Calculated properties

*NO → *N + *O on the mixed N/Ti-terminated TiN(100) surface by harmonic transition-state theory on optB88-vdW//rev-vdW-DF2 (remark: the same calculation in rev-vdW-DF2 missed its lab check on barriers) → log10 of the forward rate constant in s⁻¹ at 200 °C 3.2, log10 of the forward rate constant in s⁻¹ at 300 °C 4.9, log10 of the forward rate constant in s⁻¹ at 400 °C 6.1, log10 of the reverse reaction rate per site in s⁻¹ at unit coverages and 300 °C -5.0
CHCHC* → CCHC* + H* on Co(0001) by harmonic transition-state theory on optB88-vdW//rev-vdW-DF2 (remark: the same calculation in rev-vdW-DF2 missed its lab check on barriers) → log10 of the forward rate constant in s⁻¹ at 200 °C 7.0, log10 of the forward rate constant in s⁻¹ at 300 °C 8.1, log10 of the forward rate constant in s⁻¹ at 400 °C 8.9, log10 of the reverse reaction rate per site in s⁻¹ at unit coverages and 300 °C 8.7